Computed values

Crystal	Case	Functional	Remark	C_Q (e²qQ/h) of ⁷¹Ga [MHz]
amorphous InGaZnO4 of low density (4.75 g/cm³)	Ga atom (bonded to 4 O at 1.81 to 1.90 Å), defect-free, quenched sample 7	r2SCAN with semicore states	such values missed their lab check; a learned potential made the glass	29.3